Calculated properties

Within DFT (r2SCAN), Cd₅SSe₃Te in R3m, no. 160 (P = 4 GPa) is found to have a lowest optical phonon at the zone centre (negative if imaginary) of 16.01 cm⁻¹. Within GFN1-xTB (tight binding), Si2Ge3C in Imm2 (at 10 GPa) is found to have a lowest optical phonon at the zone centre (negative if imaginary) of 33.44 cm⁻¹. Within DFT (PBEsol), Mo₂Ru₃Ni in P3m1, no. 156 (sheared by +0.75% between the [112̄0] and [11̄00] axes) is found to have a lowest optical phonon at the zone centre (negative if imaginary) of 66.81 cm⁻¹. VMn₂ in C2/m, no. 12 was studied in DFT (PBEsol), where its lowest optical phonon at the zone centre (negative if imaginary) equals 158.5 cm⁻¹. Sn₂Pt₂S₇Te in Cm, no. 8 was studied in DFT (PBEsol), where its lowest optical phonon at the zone centre (negative if imaginary) equals 65.79 cm⁻¹. Within HSE12s, Sc₂ZrN₃ in Immm, no. 71 (-1.5% [010] uniaxial strain) is found to have a lowest optical phonon at the zone centre (negative if imaginary) of 223.2 cm⁻¹. Within PET-OMat-S (machine-learned potential), Sc₃Zn₂Ga in P3̄m1, no. 164 (biaxially strained by +1.6% in the (0001) plane, cell otherwise fixed) is found to have a lowest optical phonon at the zone centre (negative if imaginary) of 98.34 cm⁻¹. CrNi in P4/mmm, no. 123 was studied in hybrid DFT (HSE06), where its lowest optical phonon at the zone centre (negative if imaginary) equals 183.3 cm⁻¹. Within PET-OMat-S (machine-learned potential), Na₂CdGeSe₄ in I4̄2m, no. 121 is found to have a lowest optical phonon at the zone centre (negative if imaginary) of 42.81 cm⁻¹. Within DFT (PBEsol), ZnGa₂STe₂Se in P1, no. 1 ((100)-plane biaxial strain: +0.8%) is found to have a lowest optical phonon at the zone centre (negative if imaginary) of 63.50 cm⁻¹. Ca₂CuZn₃ in R3̄m, no. 166 was studied in DFT (PBEsol), where its lowest optical phonon at the zone centre (negative if imaginary) equals 103.8 cm⁻¹, its resistivity from phonons at 300 K (in the basal plane) equals 14.48 μΩ cm, its resistivity from phonons at 300 K (along c) equals 17.31 μΩ cm, its electron-phonon coupling constant λ equals 0.398 and its electrons' mean free path at 300 K equals 7.842 nm. Na₂TaNb₅O₁₆ in P1, no. 1 was studied in DFT (PBEsol) (remark: doubtful: the cell isn't fully relaxed), where its lowest optical phonon at the zone centre (negative if imaginary) equals 68.68 cm⁻¹, its mean electronic relative permittivity equals 5.418 and its long-wavelength refractive index (mean over directions) equals 2.328. Within DFT (r2SCAN), Cd₂GeSiBi₄ in I4̄, no. 82 (remark: metallic, and in good metals electrons carry most of the heat; the lattice part leaves out scattering by electrons, so may be too high) is found to have a lowest optical phonon at the zone centre (negative if imaginary) of 16.03 cm⁻¹, a mean lattice thermal conductivity at 300 K of 1.562 W/(m K), a lattice thermal conductivity across the c axis at 300 K of 1.693 W/(m K), a lattice thermal conductivity along the c axis at 300 K of 1.300 W/(m K) and a mean lattice thermal conductivity at 300 K with a single isotope of each element of 1.576 W/(m K). Ag2ZnSiO4 in Pc was studied in DFT (r2SCAN), where its lowest optical phonon at the zone centre (negative if imaginary) equals 40.14 cm⁻¹. Within DFT (PBEsol), TiNbRu₂ in Cmcm, no. 63 is found to have a lowest optical phonon at the zone centre (negative if imaginary) of 102.3 cm⁻¹. Within hybrid DFT (HSE06), InAl₃As₂Sb₂ in R3m, no. 160 is found to have a lowest optical phonon at the zone centre (negative if imaginary) of 43.06 cm⁻¹.